{"formula": "C in a subsurface interstitial site of stepped Ru(10-15)", "case": "1.0 C atoms/nm², lowest-energy site within 2.15 Å below the surface", "xc": "BEEF-vdW on rescaled rev-vdW-DF2 geometries", "remark": "the same calculation in rev-vdW-DF2 missed its lab check on pure metals", "energy of absorption of carbon with respect to gaseous CH4 minus 2 H2 (negative when exothermic) [eV]": 1.91, "relative energy (on-surface carbon taken as zero) [eV]": 0.72}
{"formula": "hexagonal niobium nitride", "sg": "P-6m2, hexagonal", "case": "vacancy-mediated migration of Sb, replacing nitrogen, with a nitrogen-site vacancy as its partner", "xc": "RPBE on r²SCAN geometries", "remark": "the same calculation in r2SCAN missed its lab check; a structure wasn't relaxed in its final electronic state", "activation energy of diffusion at a fixed vacancy concentration [eV]": 3.35}
{"formula": "atomic sulfur on the (111) surface of ferromagnetic nickel", "case": "2.1 S atoms per nm², energetically preferred site", "xc": "rev-vdW-DF2", "remark": "this method missed its lab check on pure metals", "reaction energy for H2S(g) → S(ads) + H2(g) (negative if exothermic) [eV]": -2.12}
{"formula": "free-standing Hf0.5Zr0.5O2 slab (parent phase: monoclinic P21/c, orientation: (011), cation layers: 8)", "case": "Hf planes alternating with Zr planes, each surface with 3 excess O bound as peroxo species per 38 Å² cell", "xc": "r²SCAN+rVV10", "remark": "not checked against measurements", "average bond length of 3-fold coordinated O at the surface with the lower vacuum level [Å]": 2.13, "average Bader charge of O bonded to 3 cations at the surface with the lower vacuum level [e]": -1.30, "mean bond length of peroxide O bound to 2 cations (at the face with the lower vacuum level) [Å]": 2.18, "mean Bader charge of peroxide O bound to 2 cations (at the face with the lower vacuum level) [e]": -0.65, "mean bond length of peroxide O bound to 3 cations (at the face with the lower vacuum level) [Å]": 2.18, "mean Bader charge of peroxide O bound to 3 cations (at the face with the lower vacuum level) [e]": -0.73}